RPBE on rescaled r²SCAN geometries predicts that a freestanding 0.23 nm (100) film of NZr (space group Fm-3m) (1 atomic layer, 300 K, current along [001]) (remark: not checked against measurements; functionals differ widely on its moments) has a width-normalised Sharvin conductance GSh/W of 3.39 G₀/nm, a ballistic conductance normalised to cross-sectional area of 1.14 ×10¹⁵ S/m², a Sharvin conductance per unit area relative to the bulk value of 1.10, a (σ/τ)/(σ/τ)_bulk at equal constant τ of 0.591 and a majority-spin ballistic conductance fraction G_maj/(G_maj + G_min) of 74 %.

optB88-vdW//rev-vdW-DF2 predicts that TiCpCl3 adsorbed on Si/Ti-terminated C54-TiSi2(131) (axes a < b < c) (remark: the same calculation in rev-vdW-DF2 missed its lab check on binding energies; some starts fell apart, so it may be short-lived) has a harmonic ΔG_ads at 200 °C, 10 Pa of -1.44 eV, a harmonic ΔG_ads at 300 °C, 10 Pa of -1.16 eV and a harmonic ΔG_ads at 400 °C, 10 Pa of -0.87 eV.

PBEsol (partly with r²SCAN force constants) + T-matrix and Boltzmann transport gives the point defect Ni_Ga in alpha-GaN (charge -1, 2 unpaired electrons, no free-carrier scattering, 1e20 defects/cm³) (remark: the same calculation in r2SCAN missed its lab check on dopants that give free carriers; leaves out scattering by the defect's spin or reorientation; from a small supercell, whose images affect the defect strongly; sensitive to a small gap between the defect's levels) a ⟨τph-def⁻¹⟩ at 1 THz (mass difference only) of 0.0012 ns⁻¹, a ⟨τph-def⁻¹⟩ at 1.5 THz (mass difference only) of 0.0063 ns⁻¹, a ⟨τph-def⁻¹⟩ at 2 THz (mass difference only) of 0.021 ns⁻¹, a ⟨τph-def⁻¹⟩ at 3 THz (mass difference only) of 0.13 ns⁻¹, a ⟨τph-def⁻¹⟩ at 4 THz (mass difference only) of 0.70 ns⁻¹ and a ⟨τph-def⁻¹⟩ at 6 THz (mass difference only) of 3.9 ns⁻¹.

PBEsol on HSE06 geometries predicts that S on C's site next to interstitial C in C (space group Fd-3m) (charge +1, spin 1/2, about C1 symmetry) has a N↑ − N↓ summed over all C atoms of 0.98 electrons and a N↑ − N↓ summed over all S atoms of 0.02 electrons.

r²SCAN predicts that the 13 O atoms (those within 4 Å of the defect) at an O vacancy (charge +2; the missing O was bonded to 5 Zn; nearest metals Zn at 2.0 Å, Zn at 2.1 Å, Zn at 2.1 Å, Zn at 2.5 Å and Zn at 2.5 Å) in amorphous indium zinc oxide with an atomic In:Zn ratio of 1:2 (remark: not checked against measurements; a learned potential made the glass; includes a lasting rearrangement of the glass; without the cell's charged background, about 0.2 eV higher per unit of positive charge) has a mean O 1s ΔBE (initial state, same atoms, defective minus defect-free) of -0.04 eV.

rev-vdW-DF2 predicts that SiF adsorbed on silicon-terminated ZrSi2(021) (lattice axes c < a < b) has a net charge of the adsorbed species by Bader analysis of -0.27 e, a work-function difference between the surface with and without the adsorbate, one adsorbate per 0.92 nm² of 0.17 eV and a highest unscaled harmonic adsorbate frequency ω_max of 807 cm-1.

HSE gives a Si vacancy near the interface of Si2N2O on Si(001) (0.9 Å into the Si from interface 1, at a site bonded to 2 N + 2 Si) (remark: one site in one model; its rebonding leaves an atom further out short of a bond) an integrated spin density in charge state -2 of 0.00 μB and a d_min(N-Si) across the vacancy, q = -2 of 1.78 Å.

HSE gives the point defect N_O in ferroelectric orthorhombic HfO2 (on the O site with 3 Hf neighbours at a mean 2.10 Å, net spin 1 μB at charge +2 and 0 μB at charge +1, in a metastable form at charge +1) (remark: such energies were too low in their lab check) a photon energy of vertical emission on electron capture at charge +2, if radiative of 2.75 eV, a vertical photoionisation energy for electron release from charge state +1 of 5.24 eV, a vertical optical emission energy, defect to valence band, charge +1 before capture of 0.85 eV and a vertical optical transition energy for hole ionization at q = +2 of 3.33 eV.

r²SCAN+rVV10//rev-vdW-DF2 predicts that the reaction Al(Me-amd)Cl* → Al(Me-amd)* + Cl* on Al-terminated NiAl(100) (Me-amd: N,N'-dimethylacetamidinate) (remark: this method puts whole depositions too far uphill) has a ΔE of reaction with adsorbates at infinite separation of 0.02 eV.

B2GP-PLYP-D3(BJ)//ωB97X-D3(BJ) predicts that the gas-phase dissociative ionization e⁻ + CrO2Et2 → Cr(O)Et2⁺ (rearranged) + O + 2 e⁻ (remark: not checked against measurements; the double hybrid and the other functionals disagree; spin-contaminated) has a thermodynamic threshold energy at 0 K of 13.70 eV.

transition-state theory with Eckart tunneling on PW6B95-D3(BJ)//ωB97X-D3(BJ) gives the gas-phase protolysis SiH(CH3)3 + CH3C(O)OH → SiH(CH3)2(OC(CH3)(O)) + CH4 (remark: the same calculation in ωB97M-V missed its lab check on rates) a base-10 logarithm of the limiting high-pressure rate constant k∞ in cm³ molecule⁻¹ s⁻¹ at 100 °C of -36.3, a base-10 logarithm of the limiting high-pressure rate constant k∞ in cm³ molecule⁻¹ s⁻¹ at 200 °C of -31.9, a base-10 logarithm of the limiting high-pressure rate constant k∞ in cm³ molecule⁻¹ s⁻¹ at 300 °C of -29.0 and a base-10 logarithm of the limiting high-pressure rate constant k∞ in cm³ molecule⁻¹ s⁻¹ at 400 °C of -26.9.

rev-vdW-DF2 with spin-orbit coupling predicts that a parallel bilayer of MoSi2N4 in AbBcBbA BcCaCcB stacking (at +4% biaxial strain, sites lettered from the bottom, anions in capitals) (remark: not checked against measurements) has an Ev(Γ) vs. top-surface vacuum level of -5.109 eV, a fraction of the VBM probability density in layer 1 from the bottom of 97 %, a fraction of the VBM probability density in layer 2 from the bottom of 3 %, a vacuum-aligned CBM at K (top-side vacuum reference) of -4.345 eV, a projected weight of the lowest-energy conduction band state on layer 1 from the bottom of 0.00 % and a projected weight of the lowest-energy conduction band state on layer 2 from the bottom of 100 %.

DD-PBE0 gives O-site N in amorphous Ga-Zn mixed oxide ([Ga]:[Zn] = 1:1) (mean over sites) (remark: a learned potential made the glass; not checked against measurements, and a related check on crystals missed; a single hole may be bound too weakly) a correlation energy U of 0.44 eV.

CCSD(T)//ωB97X-D3(BJ) predicts that the gas-phase dissociation Ta(NtBu)(OH) → Ta(NtBu) + OH (remark: not checked against measurements) has a bond strength (BDE, 0 K) of 5.12 eV.

rev-vdW-DF2 predicts that SiFN(CH3)2 adsorbed on the Si-terminated HfSi(210) surface (b < c < a) has a shortest N–Hf bond length between adsorbate and surface of 2.35 Å, a shortest bond from adsorbate Si to surface Si of 2.44 Å, a shortest Si–Hf bond length between adsorbate and surface of 2.61 Å, a C–N bond length in the adsorbate of 1.49 Å, a N–Si bond length in the adsorbate of 1.85 Å and a Si–F bond length in the adsorbate of 1.64 Å.

r²SCAN ΔSCF gives an O atom (neighbours Zn at 1.90 Å (which has 4 O), Zn at 1.94 Å (4 O), Zn at 1.95 Å (4 O), Zn at 1.99 Å (4 O)) in amorphous gallium zinc oxide with an atomic Ga:Zn ratio of 1:5 (defect-free, quenched sample 7) (remark: not checked against measurements; a learned potential made the glass) an O 1s XPS binding energy shift vs. the mean over O atoms in the defect-free film of -0.43 eV.

HSE gives the (Ti_Zr + O_i) complex in baddeleyite (O2Zr) (charge -1, spin 1/2, about C1 symmetry, nucleus: O with 2 O at 2.04 to 2.34 Å and 3 Zr at 2.13 to 2.32 Å, part of the defect and with the most spin) (remark: this charge is never the stable one) a p contribution to the site's PAW-sphere spin magnetisation of 0.508 electrons.

HISS predicts that an O vacancy near the interface of amorphous Al2O3 on monolayer MoS2 (2.1 Å into the amorphous Al2O3 from interface 1, total charge 0, reaction: the O vacancy + H2 → 2 H on its cations) (remark: one path at one site in one model; may include a change elsewhere in the stack; not checked against measurements) has an energy of the initial state with respect to the neutral site plus free H2 of 0.39 eV, a saddle-point energy relative to the neutral site and H2 at infinite separation of 1.03 eV and a relative energy of the final state (zero: separated neutral site and H2 gas molecule) of -0.73 eV.

DD-PBE0 on HSE06 geometries predicts that the (Ga_Mg + Ga_Mg) complex in B1 MgO (charge +1, spin 1/2, about C2v symmetry, nucleus: Mg with 6 O at 2.05 to 2.13 Å, 4.32 Å from the atom with the most spin, mean of 2 alike) (remark: this charge is never the stable one) has a magnesium-25 quadrupole coupling constant eQV_zz/h of -3.22 MHz and a site spin magnetisation (Voronoi-cell integration) of 0.008 electrons.

r²SCAN+rVV10 predicts that the reaction Si-N + H2 → Si-H + H-N of one molecule with one Si-N bond in hydrogenated amorphous silicon carbon nitride (SiCN:H) with 21 at.% H (model composition Si46N32C26H28) (at one 1.84 Å bond picked for a low product, with the attacked Si bonded to 1 N and 3 C, and the leaving N to 3 Si at angles of 84° and 132° to the bond) (remark: this method missed its lab check on reaction energies; the glass is a bond-switching model; this glass's gap and easiest reactions may be those of defects) has a reaction free energy (25 °C, 1 bar of each gas) of -0.30 eV, a reaction free energy (400 °C, 1 bar of each gas) of 0.19 eV and a reaction free energy (900 °C, 1 bar of each gas) of 0.86 eV.

transition-state theory with Eckart tunneling on PBE0-D3(BJ)//ωB97X-D3(BJ) gives the gas-phase reaction Rh(C2H5C5H4)(CO)2 + CH3SH → Rh(CH3S)(CO)2 + C2H5C5H5 (EtCpH: 1-ethylcyclopentadiene) (remark: the same calculation in ωB97M-V missed its lab check on rates; part of the path wasn't followed, so the barrier may be higher) a base-10 logarithm of the limiting high-pressure rate constant k∞ in cm³ molecule⁻¹ s⁻¹ at 100 °C of -23.2, a base-10 logarithm of the limiting high-pressure rate constant k∞ in cm³ molecule⁻¹ s⁻¹ at 200 °C of -20.9, a base-10 logarithm of the limiting high-pressure rate constant k∞ in cm³ molecule⁻¹ s⁻¹ at 300 °C of -19.8 and a base-10 logarithm of the limiting high-pressure rate constant k∞ in cm³ molecule⁻¹ s⁻¹ at 400 °C of -19.0.

r²SCAN predicts that an O atom (bonded to 3 In and 1 Ga at 2.06 to 2.24 Å) in amorphous indium gallium oxide with an atomic In:Ga ratio of 2:1 (defect-free, quenched sample 4) (remark: such values missed their lab check; a learned potential made the glass) has a ¹⁷O NMR quadrupolar coupling parameter C_Q of -1.88 MHz and a quadrupolar asymmetry parameter ηQ of 0.43.

r²SCAN+rVV10 gives HfF4(-111) (1.78 nm² cell) an E_HOMO of the slab (vs. vacuum level) of -10.51 eV and an E_LUMO − E_vac of the slab of -4.49 eV.

LAK on r²SCAN geometries gives cubic BN (F-43m) with Zn on 3.12% of the B sites (2.7×10²¹ cm⁻³) (periodic array of neutral dopants, at the undoped r2SCAN lattice, no spin-orbit coupling) (remark: not checked against measurements; its carriers are neither clearly free nor bound; the valence band edge is ill-defined) a theoretical mean energy of the majority-spin in-gap impurity band above the valence band maximum of 0.13 eV, a theoretical low-energy edge of the spin-majority impurity band (IB) in the forbidden gap, measured from the VB top of -0.01 eV, a theoretical top of the majority-spin in-gap impurity band relative to the VBM of 0.34 eV, a proportion of majority-spin in-gap impurity band states occupied by electrons of 99 %, a proportion of the impurity-induced majority-spin gap states residing on zinc of 16 % and a proportion of the impurity-induced majority-spin gap states on the zinc atom's nearest neighbours of 34 %.